Calculated properties

Calculations on the (10-11) facet of rhombohedral Zr6Fe7 (space group R-3m, No. 166) (12.7 Å slab) with EAM (force field) yield an E_surf of 2.58 J/m².
Calculations on the (11-20) surface of Y2NiZnO6 (space group R-3) (8.1 Å film) with HISS (remark: doubtful: it includes the strain energy of another functional's geometry) yield an E_surf of 1.31 J/m².
With r2SCAN+SOC, we obtain for the (100) facet of orthorhombic Ti2Ta2Zn (space group Fmmm, No. 69) (6.9 Å slab) an E_surf of 2.21 J/m².
With DFT-LDA, we obtain for the (100) facet of tetragonal WMoCr (space group P4/nmm, No. 129) (7.6 Å slab) (remark: doubtful: it includes the strain energy of another functional's geometry) an E_surf of 3.75 J/m².
Calculations on the (110) surface of Ti3Zn2Ga (space group P4/mmm) (5.9 Å film) with r2SCAN+D3(BJ)+SOC (remark: doubtful: it includes the strain energy of another functional's geometry) yield an E_surf of 2.14 J/m².
Calculations on the (010) facet of monoclinic Ba2InPbP (space group P21/m, No. 11) (4.7 Å slab) with r2SCAN meta-GGA yield an E_surf of 0.49 J/m².
Calculations on the (110) facet of Heusler TiPd2Sn (space group Fm-3m, No. 225) (6.8 Å slab) with HSE06 hybrid DFT (remark: doubtful: it includes the strain energy of another functional's geometry) yield an E_surf of 1.44 J/m².
With r2SCAN meta-GGA, we obtain for the (010) facet of monoclinic PtSeTe (space group C2/m, No. 12) (9.9 Å slab) (remark: doubtful: it includes the strain energy of another functional's geometry) an E_surf of 0.85 J/m².
Calculations on the (100) surface of CsPbI3 (space group Cmcm) (9.4 Å film) with HSE06 hybrid DFT yield an E_surf of 0.12 J/m².
With DFT (PBEsol), we obtain for the (100) facet of monoclinic Co7Ga3 (space group C2/m, No. 12) (11.3 Å slab) (remark: doubtful: the cells may differ in a second way, such as a distortion that only some of them made, so their differences needn't come from the stated change) an E_surf of 2.04 J/m².
Calculations on the (010) surface of AgCoF4 (space group Cmmm) (10.9 Å film) with PBEsol+U (remark: not the ground state) yield an E_surf of 0.26 J/m².
Calculations on the (11-20) facet of C40 NbSi2 (space group P6422, No. 181) (4.0 Å slab) with DFT-LDA (remark: doubtful: it includes the strain energy of another functional's geometry) yield an E_surf of 2.43 J/m².
With SevenNet-l3i5 (machine-learned potential), we obtain for the (11-20) facet of rhombohedral SnGeSeTe (space group R3m, No. 160) (8.4 Å slab) an E_surf of 0.21 J/m².
With r2SCAN meta-GGA, we obtain for the (010) surface of Au8Ag3Al2 (space group Cmmm) (22.4 Å film) an E_surf of 1.12 J/m².
With vdW-DF-cx, we obtain for the (100) facet of tetragonal Ba2MnO4 (space group I4/mmm, No. 139) (9.8 Å slab) (remark: not the ground state; doubtful: it includes the strain energy of another functional's geometry) an E_surf of 1.23 J/m².
Calculations on the (001) facet of orthorhombic La2GaTe (space group Cmcm, No. 63) (4.4 Å slab) with SevenNet-l3i5 (machine-learned potential) yield an E_surf of 0.53 J/m².
With DFT (PBEsol), we obtain for the (010) surface of Ti2HgBr4 (space group C2/m) (5.2 Å film) an E_surf of 0.30 J/m².
With r2SCAN meta-GGA, we obtain for the (110) facet of tetragonal V5Se4 (space group I4/m, No. 87) (13.0 Å slab) an E_surf of 0.53 J/m².
With HSE06 hybrid DFT, we obtain for the (010) facet of monoclinic Sr2IrGa2 (space group C2/m, No. 12) (6.5 Å slab) (remark: doubtful: it includes the strain energy of another functional's geometry) an E_surf of 0.78 J/m².
With vdW-DF3-opt1, we obtain for the (010) facet of orthorhombic CoSn4 (space group Ccce, No. 68) (17.2 Å slab) (remark: doubtful: it includes the strain energy of another functional's geometry) an E_surf of 0.65 J/m².
With HSE06 hybrid DFT, we obtain for the (110) surface of HfMnIrRh (space group F-43m) (8.9 Å film) (remark: doubtful: it includes the strain energy of another functional's geometry) an E_surf of 2.22 J/m².
Calculations on the (001) facet of tetragonal Pd4Ag3 (space group I4/mmm, No. 139) (14.0 Å slab) with SG4 (remark: doubtful: it includes the strain energy of another functional's geometry) yield an E_surf of 1.14 J/m².
Calculations on the (10-10) surface of Ir5Co (space group P-62m) (4.0 Å film) with MACE-MPA-0 (machine-learned potential) (remark: not the ground state) yield an E_surf of 2.72 J/m².
Calculations on the (001) facet of orthorhombic BaCa2Sn (space group Cmcm, No. 63) (13.5 Å slab) with HSE06 hybrid DFT (remark: doubtful: it includes the strain energy of another functional's geometry) yield an E_surf of 0.61 J/m².